{"formula": "1T-zirconium(IV) sulfide", "case": "using r2SCAN+D4 cell and atomic positions", "xc": "r²SCAN", "remark": "of the electrons alone, at long wavelengths", "refractive index": 2.81, "birefringence": 0.871, "experimental value": "refractive index = 1.74 (along c)"}
{"formula": "beryl (Be3Al2Si6O18)", "xc": "PBE0", "remark": "of the electrons alone, at long wavelengths", "refractive index": 1.55, "birefringence": 0.00287, "experimental value": "refractive index = 1.582 (beryl, single crystal, at 589 nm, mean of the principal indices), size of the birefringence = 0.006 (beryl, single crystal, at 589 nm)"}
{"formula": "LiF (lithium fluoride)", "case": "at the r2SCAN geometry", "xc": "r²SCAN with independent particles and G0W0's gap, at long wavelengths", "refractive index": 1.34, "birefringence": 0.000, "experimental value": "refractive index = 1.3832 (at 1500 nm, 296.75 K)"}
{"formula": "natisite-type GeLi2O5Ti", "xc": "GGA-PBEsol", "remark": "of the electrons alone, at long wavelengths", "refractive index": 1.94, "birefringence": 0.0905}